## pair of neutral Mn and Fe atoms in vacuum, head-on approach along the lowest potential curve found, at the stated c.m. energy
scalar-relativistic LDA results
remark: not checked against measurements
distance of closest approach (at 1000 eV): 0.511 Å
distance of closest approach (at 3000 eV): 0.3542 Å

## YIrSi (space group Pnma), r2SCAN structure, axes b < a < c
HSE06 hybrid DFT results
ballistic conductance per area (across the (111) plane): 0.219 ×10¹⁵ S/m²

## an isolated pair of neutral He and Sc atoms, lowest electronic state found
scalar-relativistic r2SCAN results
highest occupied orbital energy (2 Å apart): -3.47 eV
highest occupied orbital energy (2.2 Å apart): -3.50 eV
highest occupied orbital energy (2.4 Å apart): -3.53 eV
highest occupied orbital energy (2.6 Å apart): -3.55 eV
highest occupied orbital energy (2.8 Å apart): -3.58 eV
highest occupied orbital energy (3 Å apart): -3.60 eV

## clean (001) face of TiSi2 in the C54 structure, surface Ti atom (bonded to 2 H and 8 Si, and to B of the adsorbate; 0.1 Å above the adsorbate-free surface's top heavy atom) beside reacted B2H6 (rearranged), surface coverage 0.64 nm⁻²
RPBE ΔSCF on r2SCAN+rVV10 geometries results
remark: its lab check passed, but had no case like this; the thin slab distorts; the surface is metastable, as it has a lower form; other products may be lower
core-level Ti 2p3/2 binding-energy shift (relative to the substrate's own line): 0.72 eV

## α-cristobalite SiO2(101) with 4.9 single silanols per nm², band of the bend of OH bonded to Si (the 2nd highest in wavenumber of 3 such; one mode per cell) at the reacting site after the step O-H* + Mo(NtBu)2(NMe2)2 → O-Mo(NtBu)2(NMe2)* + HNMe2, 1.6 nm² cell
rev-vdW-DF2 results
remark: not checked against measurements; the product may have lower forms
infrared intensity (per cell, field normal to the surface): 0.2 km/mol

## gas-phase electron-impact dissociative ionization CuH2 + e⁻ → H⁺ + CuH + 2e⁻
CCSD(T)//ωB97X-D3(BJ) results
remark: not checked against measurements
thermochemical threshold energy at 0 K: 14.81 eV

## gaseous AlOF, name: fluorooxoaluminium
ωB97X-D3(BJ) results
Hirshfeld charge on the Al atom: 0.84 e
Hirshfeld charge on the O atom: -0.57 e
Hirshfeld charge on the F atom: -0.27 e

## amorphous InGaZnO4 generated with a cooling rate of 270 K/ps, In atom (bonded to 6 O; 3.35 Å from the defect) at an O vacancy (charge +2; the missing O was bonded to 1 In and 2 Ga; nearest metals Ga at 1.6 Å, Ga at 2.1 Å, In at 2.3 Å, In at 3.3 Å and Zn at 3.6 Å)
r2SCAN meta-GGA results
remark: such values missed their lab check, which had only other elements; a learned potential made the glass; includes a lasting rearrangement of the glass
quadrupole coupling C_Q of ¹¹⁵In: 177 MHz
field-gradient asymmetry η: 0.06

## dissociation of gaseous FeS into Fe and S atoms
B2GP-PLYP-D3(BJ)//ωB97X-D3(BJ) results
remark: not checked against measurements
bond dissociation energy at 0 K: 2.85 eV

## the reaction NiCp(NO)* → Ni(NO)* + (Cp)* on Al/Ni-terminated NiAl(110)
RPBE//rev-vdW-DF2 results
remark: this method puts whole depositions too far uphill
reaction energy (each species adsorbed separately): 1.01 eV

## gaseous BOCl, name: chlorooxoboron
binary-encounter-Bethe (BEB) theory on Hartree-Fock orbitals with an ωB97M-V threshold results
remark: not checked against measurements
total electron-impact ionization cross section at 200 eV: 4.55 Å²
total electron-impact ionization cross section at 500 eV: 2.74 Å²
total electron-impact ionization cross section at 1000 eV: 1.68 Å²

## pair of neutral Pd and Os atoms in vacuum, head-on approach along the lowest potential curve found, at the stated c.m. energy
scalar-relativistic Hartree-Fock results
remark: not checked against measurements
distance of closest approach (at 300 eV): 0.963 Å
distance of closest approach (at 1000 eV): 0.733 Å
distance of closest approach (at 3000 eV): 0.539 Å

## aqueous-phase scission of the germanium–tin bond in Ge(OH)3-SnH3 (a molecular model for GeSn) by HF, 3 additional explicit water molecules, 1 M etchant, associative mechanism
ωB97M-V/C-PCM//B3LYP-D4 results
remark: this method missed its lab check; the vibrations don't confirm a saddle
Gibbs energy of the second transition state relative to the separated reactants (Ge-Sn breaks, 25 °C): 126.5 kJ/mol

## H-transfer step from adsorbed CH2CHCO to the Rh(111) surface, CH2CHCO* → CH2CCO* + H*
harmonic transition-state theory on rev-vdW-DF2 results
remark: this method missed its lab check on barriers
log10 of the forward rate constant in s⁻¹ (200 °C): 6.4
log10 of the forward rate constant in s⁻¹ (300 °C): 7.7
log10 of the forward rate constant in s⁻¹ (400 °C): 8.7
log10 of the backward rate constant in s⁻¹ (300 °C, per site at unit coverages): 7.5

## polar orthorhombic (Pca21) ZrO2 with La on 6.25% of the cation sites and compensating vacancies on 1.56% of the O sites, (001) film at +1% biaxial strain, one quasi-random Zr30La2O63 cell, single domain, axis 1 the long one and 3 along the polarization as counted from fluorite
r2SCAN meta-GGA results
remark: not checked against measurements
piezoelectric constant d33,f of a clamped film (along its normal): -5.39 pm/V

## HS2O3⁻ in water, singlet, protonated at S; ligand, in any protonation state: thiosulfate
B3LYP-D4/C-PCM with no outer waters results
highest harmonic wavenumber: 2642 cm-1

## pristine Cu(111), reaction SiMe2(nBu)(NMe2) → C8H20NSi* + H* (by C-H scission; SiMe2(nBu)(NMe2) = butyl(dimethylamino)dimethylsilane), 1.48 nm² supercell
rev-vdW-DF2//r2SCAN+rVV10 results
remark: not checked against measurements
reaction energy (from the separated reactants to the adsorbed products, with the surface annealed): -0.41 eV

## SiC (space group P63mc, #186), knocked-on carbon atom, 4H polytype, on one of the polytype's inequivalent sites, bonded to 4 Si, 192-atom cell at 0 K, kicked about 3° off [11-20], 36° from pointing at a bonded neighbour, on a line that passes 0.2 Å from the C atom 3.1 Å ahead
r2SCAN molecular dynamics results
remark: not checked against measurements; from the kinematics of one head-on collision with a free atom
minimum H ion energy to give the threshold recoil (for any lasting damage): 68.9 eV
minimum He ion energy to give the threshold recoil (for any lasting damage): 26.3 eV
minimum B ion energy to give the threshold recoil (for any lasting damage): 19.8 eV
minimum F ion energy to give the threshold recoil (for any lasting damage): 20.8 eV
minimum Ar ion energy to give the threshold recoil (for any lasting damage): 27.7 eV
minimum As ion energy to give the threshold recoil (for any lasting damage): 41.4 eV

## adsorbate-free wurtzite ZnO(10-10), top Zn atom (originally bonded to 3 O) carrying 2 Cl and 1 PMe3 (the surface has 2 H on its O atoms), 1.34 nm² surface cell
r2SCAN+rVV10 results
remark: a state may be metastable
Bader charge of the Zn atom: 1.08 e
total Bader charge of the ligands: -0.99 e
outward displacement of the Zn atom: 2.08 Å
length of the Zn atom's shortest bond to the surface: 1.91 Å
number of the Zn atom's remaining bonds to the surface: 1

## the reaction Mo(OH)Cl4* → MoCl4* + OH* on Mo(111)
r2SCAN+rVV10//rev-vdW-DF2 results
remark: this method puts whole depositions too far uphill
reaction energy (each species adsorbed separately): 0.23 eV

## clean (100)-oriented TiN surface, reaction HCOOH → O2CH* + H* (by O-H scission, with the H going to the surface's N), 1.16 nm² supercell
r2SCAN+rVV10 results
Bader charge of the reacting Ti atom at the transition state: 1.91 e
Bader charge of the reacting N atom at the transition state: -1.81 e
Bader charge of the reacting H atom at the transition state: 0.58 e

## aqueous conversion of [CoCl(H2O)5]²⁺ (octahedral, singlet) to [CoCl(H2O)5]²⁺ (octahedral, quintet)
LC-ωPBE-D3(BJ)/SMD//B3LYP-D4 with no outer waters results
remark: not checked against measurements
standard Gibbs energy change at 25 °C: 33.8 kJ/mol

## reaction Ru(PhEt)(chd)(g) + 10 H2(g) → Ru(s) + C6H6(g) + 8 CH4(g), PhEt: ethylbenzene, chd: 1,3-cyclohexadiene
ωB97M(2) with measured sublimation enthalpies results
remark: the same calculation in ωB97M-V missed its lab check
reaction enthalpy at 298 K: -7.22 eV

## clean Si(100)-p(2×2) (buckled dimers) + 0.8 HF/nm², recoil ejection of SiF from the surface, entire SiF fragment knocked perpendicularly away from the surface, initially held by 3 Si–Si bonds with its Si atom 1.49 Å lower than the highest atom, lateral cell area 1.18 nm², 0 K
r2SCAN meta-GGA results
remark: this method missed its lab check on differences between elements' cohesive energies
frozen-atom removal energy (to take neutral SiF far away with every atom frozen): 6.20 eV

## SiI3CH3* → CH3* + SiI3* on Si-terminated TaSi2(10-12)
RPBE//rev-vdW-DF2 results
remark: not checked against measurements
reaction energy (each species adsorbed separately): -0.55 eV

## pair of neutral Hf and Bi atoms in vacuum, lowest-energy electronic solution found, classical scattering integral over the repulsive part of the pair potential, Bi impact on Hf at rest, energy as E_lab
scalar-relativistic r2SCAN results
remark: not checked against measurements
nuclear stopping cross section (at 217 eV): 653 eV Å²
nuclear stopping cross section (at 651 eV): 1270 eV Å²
nuclear stopping cross section (at 2171 eV): 2470 eV Å²
nuclear stopping cross section (at 6512 eV): 4310 eV Å²

## Au (space group Fm-3m), Ag on Au's site at the intrinsic stacking fault on (111)
PBEsol on rescaled r2SCAN geometries (VASP) results
remark: not checked against measurements
segregation energy (on the site nearest the fault plane, negative if bound): 0.004 eV
segregation energy (on the lowest site near the fault, negative if bound): 0.002 eV

## Al(CH3)2Cl(ads) → Al(CH3)2(ads) + Cl(ads) on Al3Sc(111) with mixed Al/Sc termination
r2SCAN+rVV10//rev-vdW-DF2 results
remark: the same calculation in rev-vdW-DF2 missed its lab check; no saddle, as the path falls straight to the products
energy of the proposed path's top above the adsorbed reactant: 0.10 eV
energy of the proposed path's top relative to the gas-phase reactant: -1.40 eV

## hydroxylated m-ZrO2(-111) with 4.5 bridging OH/nm², tricarbonyl(trimethylenemethane)ruthenium adsorbed on a full inhibitor layer of butylphosphonic acid (bound by BuPO3H2 + OH* → PC4H10O3* + H2O; 4.5 per nm²), 1.33 nm² slab cell, gas phase at 10 Pa
transition-state theory on HSE06-D3(BJ)//r2SCAN+rVV10 results
remark: not checked against measurements; the reference layer relaxed to a lower form; with estimated vibrations
log10 of the equilibrium fractional coverage by the intact molecule, ignoring reactions (250 °C): -8.8

## gas-phase reaction Zn(NMe2)2 → ZnH(NMe2) + MeN=CH2
CCSD(T)//PBE0-D3(BJ) results
remark: not checked against measurements
activation enthalpy at 298 K (one step): 173.6 kJ/mol

## zinc-blende GaSb (space group F-43m), C on Sb's site, charge -1, no free-carrier scattering, 1e20 defects/cm³
HSE06 (partly with r2SCAN force constants) + T-matrix and Boltzmann transport results
remark: the same calculation in r2SCAN missed its lab check on dopants that give free carriers; the defect's scattering is probably a little low
mean phonon-defect scattering rate from the force-constant change alone (0.5 THz): 0.014 ns⁻¹
mean phonon-defect scattering rate from the force-constant change alone (1 THz): 0.51 ns⁻¹
mean phonon-defect scattering rate from the force-constant change alone (1.5 THz): 11 ns⁻¹
mean phonon-defect scattering rate from the force-constant change alone (2 THz): 72 ns⁻¹
mean phonon-defect scattering rate from the force-constant change alone (3 THz): 86 ns⁻¹

## the reactant complex of the gas-phase protolysis WH2Cp2 + CH3OH → WH2(CH3O)Cp + CpH, singlet
r2SCAN-D4//ωB97X-D3(BJ) results
remark: not checked against measurements
enthalpy at 298 K relative to the separated reactants: -29.5 kJ/mol